First-principles data

Q: What does HSE06 hybrid DFT give for GeTe2 (Pa-3) (on the lattice of PbTe2)?
A: The calculated minimum direct band gap is 0.859 eV.

Task: estimate the MACE-MPA-0 (machine-learned potential) result for CaCuFeP2 (I-4m2) (remark: not the ground state).
Answer: C44 63.85 GPa, ν (Hill average) 0.203, longitudinal sound speed in the polycrystalline material 5.624 km/s, speed of sound (shear waves, polycrystal) 3.435 km/s and θD from elastic constants 454.8 K